Simulation summary

| Compound | Symmetry | Case | Functional | Remark | Result |
|---|---|---|---|---|---|
| O in the W Σ17 (530)[001] symmetric tilt GB (bcc) | - | one solute per 0.88 nm² of boundary area | RPBE | the same calculation in r2SCAN missed its lab check | segregation energy from an interstitial site in bulk W (negative if bound) (most stable site) -2.75 eV |
| bare TiSi2 (001) substrate (C54 phase) | - | C atom (in C3CoO3; bonded to O and Co, and to Ti of the surface; one of 2 alike) of reacted Co(CO)3(NO) (split into C3CoO3 (on Si and Ti), N (on Si and Ti) and O (on Si and Ti)), at a coverage of 0.64/nm² | RPBE ΔSCF on r²SCAN+rVV10 geometries | not checked against measurements; the thin slab distorts; the surface is metastable, as it has a lower form; other products may be lower | core-level C 1s binding-energy shift (relative to C bonded to O and Co in gaseous Co(CO)3(NO), after adding the adsorbate-free surface's work function) -3.85 eV |
| Fe substituting for B in free-standing single-layer h-BN | - | - | rev-vdW-DF2 | such values missed their lab check | transition level above valence band (+1/0) 0.17 eV; transition level relative to the vacuum level (+1/0) -5.80 eV; transition level above valence band (0/-1) 3.04 eV; transition level relative to the vacuum level (0/-1) -2.94 eV |
| reactant complex of the gas-phase abstraction Mo(PhMe)2 + OH → Mo(cyclo[C(CH2)CHCHCHCHCH])(PhMe) + H2O | - | doublet spin state | ωB97M-V//ωB97X-D3(BJ) | not checked against measurements | enthalpy at 298 K relative to the separated reactants -113.0 kJ/mol |
| initially clean Al(110) with 1.1 O atoms added per nm² | - | recoil ejection of AlO from the surface, AlO with its shared ligands kicked outward normal to the surface, its Al bonded to 6 surface Al atoms and its O atoms making 2 bonds to surface Al, Al 0.43 Å under the uppermost atom, 0.90 nm², 0 K, one run at 6.105 eV recoil, fragment being the kicked atoms carrying any ligands that held on, minus any that split away | r²SCAN molecular dynamics | - | force pulling the departing fragment back (at 9.97 fs) 2.54 eV/Å; force pulling the departing fragment back (at 20.9 fs) 2.60 eV/Å; force pulling the departing fragment back (at 34.32 fs) 2.15 eV/Å; force pulling the departing fragment back (at 50.14 fs) -2.37 eV/Å; force pulling the departing fragment back (at 64.28 fs) 2.14 eV/Å; force pulling the departing fragment back (at 80.74 fs) 2.62 eV/Å |
| an O vacancy near the interface of Al2O3 on Si(001) | - | 2.8 Å into the amorphous Al2O3 from interface 1, the upper (001) face of Si against Al2O3, total charge 0, reaction: the O vacancy + H2 → 2 H on its cations | HISS + transition-state theory with a kT/h prefactor | one path at one site in one model; not checked against measurements | log10 of the zero-point-corrected forward rate per second (at 125 °C) 3.0; log10 of the zero-point-corrected forward rate per second (at 400 °C) 7.3; log10 of the zero-point-corrected reverse rate per second (at 125 °C) -12.7; log10 of the zero-point-corrected reverse rate per second (at 400 °C) -2.0 |
| amorphous TiSi2O6 | - | one CO2 molecule, at one cell's bottleneck, in a ring of 3 Ti, 3 Si and 6 O atoms, centred 2.28 Å from the nearest atom of the undisturbed glass, closest contact O to O 2.58 Å, at the transition state | r²SCAN+rVV10 | a learned potential made the glass; for the intact gas, which may also react with the glass | harmonic wavenumber of the guest with the glass held still (highest mode) 2410 cm-1; harmonic wavenumber of the guest with the glass held still (2nd highest mode) 1350 cm-1; harmonic wavenumber of the guest with the glass held still (3rd highest mode) 620 cm-1; harmonic wavenumber of the guest with the glass held still (4th highest mode) 600 cm-1; harmonic wavenumber of the guest with the glass held still (5th highest mode) 290 cm-1; harmonic wavenumber of the guest with the glass held still (6th highest mode) 240 cm-1 |
| zinc-blende SiGe | F-43m | Re on Si's site, an ordered alloy, charge +1, spin 1, about Td symmetry, nucleus: Si with 4 Ge at 2.40 Å, 7.85 Å from the atom with the most spin, mean of 12 alike | r²SCAN on HSE06 geometries | the isotropic part lacks core polarization | isotropic ²⁹Si hyperfine coupling a -0.73 MHz; axial ²⁹Si hyperfine coupling b (A∥ = a + 2b) 0.10 MHz |
| an O vacancy near the interface of Al-doped HfO2/SiO2 on Si(001) | - | 0.2 Å into the amorphous HfO2 from interface 3, the second interface of SiO2 with HfO2, total charge +1, reaction: H in the O vacancy → the vacancy + H on a nearby anion | HISS | one path at one site in one model; an end point may not be fully relaxed; more than one step, with one saddle converged; not checked against measurements | forward barrier 2.26 eV |
| TiSi | Pnma | Bi on Ti's site | DFT-r2SCAN | - | Bader charge of Bi 0.22 e; magnetic moment of Bi 0 μB; relaxation volume 17.3 Å³; shortest Bi-Si distance 2.61 Å; shortest Bi-Ti distance 3.05 Å |
| reaction Ru(EtCp)2* → Ru(cyclo[C(CHCH3)CHCHCHCH])(EtCp)* + H* on Al-terminated RuAl(100) precovered with 6.2 CH3 per nm² | - | surface cell area 1.61 nm² | rev-vdW-DF2 | this method missed its lab check on clean surfaces' barriers; it binds differently on the clean surface | energy of the transition state less that on the clean surface, both relative to the gas 0.52 eV |
| amorphous In-Ga-Zn oxide (In:Ga:Zn = 5:1:6) | - | In atom (bonded to 5 O at 2.06 to 2.23 Å), defect-free, quenched sample 7 | HSE06 on r²SCAN geometries | such values missed their lab check, which had only other elements; a learned potential made the glass | quadrupole coupling C_Q of ¹¹⁵In -153 MHz |
| Ti3SiC2 | #194 | vacancy-mediated Au diffusion, substituting for Si, as a complex with a vacant Si site | optB86b-vdW on r²SCAN geometries | the same calculation in r2SCAN missed its lab check | activation energy of diffusion at a fixed vacancy concentration 0.62 eV |
| Mo | #229 | V randomly substituted for Mo, c = 25.0/100 per lattice site | DFT-PBEsol | - | shortest distance from V to the nearest V 2.59 Å; shortest distance from V to the nearest Mo 2.59 Å; shortest distance from Mo to the nearest Mo 2.61 Å |
| amorphous indium gallium oxide with an atomic In:Ga ratio of 3:1 | - | O atom (bonded to 4 In; 3.45 Å from the defect) at an O vacancy holding one H (charge -1; as H on metal; the missing O was bonded to 4 In; nearest metals In at 2.0 Å, In at 2.3 Å, In at 2.3 Å, In at 2.3 Å and In at 3.6 Å) | HSE06 on r²SCAN geometries | such values missed their lab check; a learned potential made the glass; it may ionize in a larger cell; metals trap two of the electrons, and in HSE06 such forms are almost never as stable as charge +1 | quadrupole coupling C_Q of ¹⁷O 2.91 MHz |
| tetragonal (P42/nmc) Hf0.25Zr0.75O2:Al with Al at a cation-site fraction of 12.5% and compensating V_O at an O-site fraction of 3.12% | - | relaxed lattice parameters and positions (zero stress), one Zr21Hf7Al4O62 SQS, no configurational averaging | r²SCAN+rVV10 | not checked against measurements; the tetragonal cell is distorted, and is tetragonal only on average | Hill bulk modulus 207 GPa; Hill shear modulus 87 GPa |
| clean GaAs(001)-c(4×4)β | - | reaction GeH4(g) → GeH3* + H* (dissociative adsorption) at the two atoms of one dimer (bare As and bare As), the dimer is the middle one of its block, 1.28 nm² cell | HSE06-D3(BJ)//r²SCAN+rVV10 | r2SCAN+rVV10 missed its lab check on barriers | activation barrier (from the adsorbed state) 1.68 eV; transition-state energy (relative to the separated reactants) 1.30 eV; overall barrier (largest rise from any state to a later one) 1.68 eV |
| β-Si3N4(0001) surface terminated with 6.0 NH2 and 6.0 NH per nm² | - | band of the scissor of NH2 bonded to Ru and Si (one mode per cell) at the reacting site after the step Ru(chd)(CO)3 → Ru(chd)(CO)2* + CO (chd = 1,3-cyclohexadiene), cell area 1.5 nm² | DFT-PBEsol | not checked against measurements; the product may have lower forms | infrared intensity (per cell, field normal to the surface) 1.5 km/mol |
| wurtzite ZnO | P63mc | Na on Zn's site next to a vacancy of O, net spin 1 μB at charge 0 and 0 μB at charge -1 | DD-r²SCAN | one charge is never the lowest (negative U); such values missed their lab check | relaxation energy (charge 0, from the geometry of charge -1) 1.19 eV; Huang Rhys factor (charge 0, from the geometry of charge -1) 71; effective phonon energy (charge 0, along the 0/-1 configuration coordinate) 14 meV; relaxation energy (charge -1, from the geometry of charge 0) 1.09 eV; Huang Rhys factor (charge -1, from the geometry of charge 0) 46; effective phonon energy (charge -1, along the 0/-1 configuration coordinate) 20 meV |
| a shorted capacitor of polar (Pca21) Hf0.5Zr0.5O2 (001) between Ta-ended TaN(111) electrodes | - | 8 cation planes thick, ordered alloy, rock-salt TaN strained to fit the film, abrupt single-domain model, polarization counted from cubic fluorite, with 1/2 O added and 1/2 H added for each outermost cation at its top interface, polarized toward the top interface, planes counted from the interface that the polarization points away from | r²SCAN+rVV10 | not checked against measurements; an electrode reconstructed | density of states at the Fermi level in cation plane 7 0.0044 per eV per cation; density of states at the Fermi level in cation plane 8 0.072 per eV per cation |
| crystalline Si3Ge (P-4m2) with 1.9×10²⁰ cm⁻³ of Te impurities at 0.521% Si-site occupancy | - | chemically ordered alloy, supercell of neutral dopants, mm2 dopant site with 2 Si and 2 Ge nearest neighbors, lattice constants from undoped r2SCAN, SOC not included | LAK on r²SCAN geometries | not checked against measurements; another form is close in energy, and other methods may prefer it | share of the conduction band edge on Te 2.1 %; spin splitting of the conduction band edge (minority minus majority) 0.007 eV |
| MgAl2O4 spinel | - | Au substituting for Mg (Au_{Mg}) | DFT-r2SCAN | - | Bader charge of the Au atom (defect charge +2) 1.34 e; Bader charge of the Au atom (defect charge 0) 0.84 e; Bader charge of the Au atom (defect charge -1) 0.41 e |
| AlN with 8.33% cation-site Y doping in the layered-hexagonal (h-BN-type) phase, layers held planar | - | in-plane lattice fixed to that of wurtzite (0001) at +3% biaxial strain, one Al44Y4N48 special quasirandom structure | HSE06 on r²SCAN+rVV10 geometries | not checked against measurements | energy relative to the wurtzite film 204.6 meV per formula unit |
| C | #227 | Si-vacancy complex (Si_{C}–V_{C}), spin magnetic moments of 1 and 2 μB in charge states +1 and 0, respectively | DFT-HSE06 | such energies were too low in their lab check | vertical emission energy if radiative (electron capture at charge +1) 5.13 eV; vertical photoionization energy (electron release from charge 0) 5.28 eV; vertical photoionization energy (hole release from charge +1) 0.16 eV |